First-principles data

[DFT-r2SCAN] InGaZnO4 (amorphous, low density, 5.53 g/cm³), Ga atom (bonded to 4 O; 3.37 Å from the defect) at interstitial H (charge -1; as a hydroxyl; nearest metals Ga at 2.4 Å, Zn at 2.5 Å, In at 3.1 Å, Ga at 3.4 Å and Zn at 3.6 Å) (remark: such values missed their lab check; a learned potential made the glass; metals trap two of the electrons, and in HSE06 such forms are almost never as stable as charge +1; includes a lasting rearrangement of the glass): ⁷¹Ga QCC (C_Q) = 15.5 MHz, η_Q = 0.75
[LAK on r2SCAN geometries] amorphous Ga2O3, Ga atom (bonded to 5 O; 3.25 Å from the defect) at an O vacancy (charge 0; the missing O was bonded to 3 Ga; nearest metals Ga at 1.5 Å, Ga at 1.7 Å, Ga at 2.2 Å, Ga at 3.3 Å and Ga at 3.5 Å) (remark: such values missed their lab check; a learned potential made the glass): ⁷¹Ga QCC (C_Q) = -15.3 MHz
[LAK on r2SCAN geometries] amorphous In-Ga-Zn oxide (In:Ga:Zn = 1:3:2), Ga atom (bonded to 4 O; 3.03 Å from the defect) at an O vacancy holding one H (charge -1; as H on metal; the missing O was bonded to 2 In and 1 Ga; nearest metals Ga at 1.8 Å, In at 1.8 Å, In at 2.0 Å, Ga at 3.2 Å and Ga at 3.2 Å) (remark: such values missed their lab check; a learned potential made the glass; it may ionize in a larger cell; metals trap two of the electrons, and in HSE06 such forms are almost never as stable as charge +1): ⁷¹Ga QCC (C_Q) = 12.5 MHz
[HSE06 on r2SCAN geometries] amorphous In-Ga-Zn-O (In:Ga:Zn = 1:4:1), Ga atom (bonded to 5 O; 3.97 Å from the defect) at an O vacancy holding two H (charge 0; as two H on metals; the missing O was bonded to 1 In and 2 Ga; nearest metals Ga at 2.1 Å, Ga at 2.4 Å, In at 2.5 Å, Ga at 2.9 Å and Ga at 3.3 Å) (remark: such values missed their lab check; a learned potential made the glass): ⁷¹Ga QCC (C_Q) = -10.8 MHz
[LAK on r2SCAN geometries] non-crystalline Ga-Zn oxide of metal composition Ga:Zn = 1:2, Ga atom (bonded to 4 O; 3.53 Å from the defect) at an O vacancy holding one H (charge +1; as H on metal; the missing O was bonded to 2 Ga and 1 Zn; nearest metals Ga at 1.7 Å, Zn at 2.9 Å, Ga at 3.0 Å, Zn at 3.4 Å and Zn at 3.4 Å) (remark: such values missed their lab check; a learned potential made the glass): ⁷¹Ga QCC (C_Q) = 27.3 MHz
[DFT-r2SCAN] amorphous In-Ga oxide (In:Ga = 1:1), Ga atom (bonded to 5 O at 1.82 to 2.13 Å), defect-free, quenched sample 1 (remark: such values missed their lab check; a learned potential made the glass): ⁷¹Ga QCC (C_Q) = 17.3 MHz, η_Q = 0.03
[r2SCAN with semicore states] amorphous In-Ga-Zn-O (In:Ga:Zn = 2:2:1), Ga atom (bonded to 4 O at 1.83 to 1.88 Å) (the higher in coupling of 2 such), pristine, quenched model 1 (remark: such values missed their lab check; a learned potential made the glass): ⁷¹Ga QCC (C_Q) = -13.1 MHz